Computed values

Task: estimate the r²SCAN+rVV10 result for a rearranged form of fluorinated α-Al2O3(1-102), with terminal F and bridging F, after adsorbing 1.6 HF per nm² (surface area of 1.22 nm² per cell) (remark: a rebuilt layer, which a real surface needn't reach; from a provisional projection).
Answer: ⟨ICOHP⟩ of F–Al bonds, added F bound to 1 Al -7.72 eV and ICOBI_avg (F–Al) for added F with 1 F–Al bonds 0.67